formula; symmetry; case; method; remark; result; lab value
CaCo₂GeSi; I4mm; -; DFT-LDA; -; density of electronic states g(E) within roughly 0.4 eV on either side of the Fermi level 0.550 states/eV per atom; -
cesium rubidium sulfide (CsRbS₂); Imm2; -; r²SCAN+rVV10; -; E_form -1.17 eV atom⁻¹; -
(112̄0) Au₂GeSb surface; R3̄m; 5.9 Å film; HSE06 hybrid DFT; -; vacuum work function 4.74 eV; -
intermetallic Ru₅Co₃; P3m1; -; PBEsol+DMFT; -; "maximum long-time d-shell magnetic moment in the paramagnetic phase 0.661 μB; largest instantaneous d-shell magnetic moment 1.617 μB"; -
magnesium titanium fluoride (MgTiF₆); R3̄; antimony-on-titanium substitution, 1 in 4; r2SCAN meta-GGA; -; "total spin moment ms of the cell 1 μB; largest atomic spin magnetic moment 0.246 μB"; -
intermetallic SrPtCuAl₅; Imm2; -; r2SCAN meta-GGA; -; density of electronic states g(E) within roughly 0.4 eV on either side of the Fermi level 0.262 states/eV per atom; -
iron boride (Fe₃B); Pnma; (010) facet, 16.3 Å film; HSE06 hybrid DFT; doubtful: it includes the strain energy of another functional's geometry; specific surface energy 2.41 J m⁻²; -
Co2NiCuAl4; P4mm; Fe substituting for Ni, 1 in 4; DFT (PBEsol); -; "density of electronic states g(E) within roughly 0.4 eV on either side of the Fermi level 0.441 states/eV per atom; total spin moment ms of the cell 0.000 μB; largest atomic spin magnetic moment 0.001 μB"; -
lanthanum manganese gallium oxide (La₂MnGaO₆); R3̄; -; DFT (PBEsol); -; E_form -2.70 eV atom⁻¹; -
niobium tungsten titanium carbide (Nb₂WTiC₄); R3m; (112̄0) facet, 6.2 Å film; r2SCAN meta-GGA; -; specific surface energy 3.12 J m⁻²; -
intermetallic Ta₄CrMn; Amm2; -; mBEEF; -; density of electronic states g(E) within roughly 0.4 eV on either side of the Fermi level 0.872 states/eV per atom; -
AsCeORu; P4/nmm; -; r²SCAN+SOC; -; net spin moment 0.17 μB per atom; -
scandium bismuth selenide (Sc₃Bi₂Se); C2/m; -; r²SCAN-L; -; density of electronic states g(E) within roughly 0.4 eV on either side of the Fermi level 0.480 states/eV per atom; -
PbSnO3; R-3c; (11-20) surface, 8.7 Å film; HSE06 hybrid DFT; -; EA 3.61 eV; -
CuAu-ordered AlCuS₂; -; tellurium-on-sulfur substitution, 1 in 32; DFT-LDA; doubtful: it includes the strain energy of another functional's geometry; energy of substitution 1.74 eV; -
AuCu2NiSn2; C2/m; (100) surface, 13.0 Å film; WC; -; density of electronic states g(E) within roughly 0.2 eV on either side of the Fermi level 0.438 states/eV per atom; -
HNa₃Se; Pm3̄m; -; DFT (PBEsol); -; bulk modulus B0 28 GPa; -
AgCuIn2Bi2; F222; (110) surface, 9.7 Å film; HSE06 hybrid DFT; doubtful: it includes the strain energy of another functional's geometry; specific surface energy 0.39 J m⁻²; -
silver tantalum sulfide (AgTaS₃); Cmcm; magnesium-on-silver substitution, 1 in 6; r²SCAN+SOC; -; density of electronic states g(E) within roughly 0.4 eV on either side of the Fermi level 0.148 states/eV per atom; -
iridium aluminum silicide (IrAl₆Si₂); P6̄2m; -; PET-OMat-S (machine-learned potential); -; "GH 25.73 GPa; Hill-averaged Young's modulus 70.84 GPa; C11 149.1 GPa; C12 96.17 GPa; C13 64.57 GPa; C33 124.5 GPa"; -
lanthanum zirconium germanide (LaZrGe); P4/nmm; neutral zirconium vacancy, 24-atom cell, from the pure elements; DFT (PBEsol); -; defect formation energy 1.70 eV; -
(101) scheelite LuO₄V surface; -; 4.5 Å film; r²SCAN+rVV10; -; EA 3.57 eV; -
LiSc2Ni; P4/mmm; -; r2SCAN meta-GGA; -; V/N 18.8 Å^3/atom; -
vanadium molybdenum oxide (VMoO₅); P4/n; fluorine-on-oxygen substitution (1-fold site), 10% F; AK13; -; theoretical occupied-unoccupied gap 0.514 eV; -
barium gadolinium palladium oxide (BaGd₂PdO₅); P4/mbm; (101) facet, 6.5 Å film; DFT (PBEsol); -; net spin moment 1.56 μB per atom; -
TiTaGe; I4/mmm; (001) surface, 7.1 Å film; DFT (PBEsol); -; vacuum work function 3.75 eV; -
iron cobalt telluride (FeCoTe₄); P2/m; free-standing 2D crystal, 2 layers; r²SCAN+rVV10; -; net spin moment 0.32 μB per atom; -
intermetallic PdAu₄In; C2/m; neutral palladium vacancy, 36-atom cell, from the pure elements; HSE06 hybrid DFT; doubtful: it includes the strain energy of another functional's geometry; defect formation energy 1.12 eV; -
indium gallium phosphide (In₅Ga₃P₈); Cm; -; HSE06 hybrid DFT; -; "theoretical largest energy gap near the Fermi level 1.441 eV; theoretical occupied-unoccupied gap 1.441 eV"; -
Pt₃S₂Se₂Te₂; P3m1; neutral selenium vacancy (site 2 of 2), 36-atom cell; r²SCAN+rVV10; doubtful; density of electronic states g(E) within roughly 0.4 eV on either side of the Fermi level 0.289 states/eV per atom; -
(100) Na₂O₄RbSb surface; I4̄2m; 11.9 Å film; HSE12s; -; theoretical Eg (direct) 4.488 eV; -
δ-NOTa; -; neutral nitrogen vacancy, 30-atom cell; AM05; -; "theoretical largest energy gap near the Fermi level 1.160 eV; theoretical occupied-unoccupied gap 0.000 eV"; undoped NOTa (P21/c): band gap 2.5 eV (approximate value)